DFT results

We ran DFT-PBE on a (1 1 0)-oriented surface of tetragonal SiS₂ (13.4 Å film) and found that its ionization energy is 6.8 eV.
We ran DFT-PBEsol on a (11-20)-oriented surface of rhombohedral lead tin telluride (PbSnTe₂) in R-3m (9.0 Å film) and found that its ionization energy is 4.6 eV.
When a (0001)-oriented surface of β-Ge₃N₄ in P6₃/m (6.2 Å film) is calculated with HSE06+D3(BJ), the ionization energy is 7.0 eV.
We ran PBE0@PBE on a (1 1 0)-oriented surface of rock salt SrS in Fm-3m (6.4 Å film) and found that its ionization energy is 4.8 eV.
When a (0 0 1)-oriented surface of scheelite LuVO₄ (5.5 Å film) is calculated with DFT-PBE, the ionization energy is 7.4 eV.
We ran DFT (LDA) on a (0 0 1)-oriented surface of pseudobrookite-type MgTi₂O₅ (5.1 Å film) and found that its ionization energy is 6.4 eV.
When a 2D sheet of Al₄TeSeO₂ is calculated with DFT-r2SCAN (remark: doubtful), the ionization energy is 4.1 eV.
When a (1 0 0)-oriented surface of tetragonal ScPO₄ in I-4 (8.6 Å film) is calculated with DFT-PBE, the ionization energy is 6.8 eV.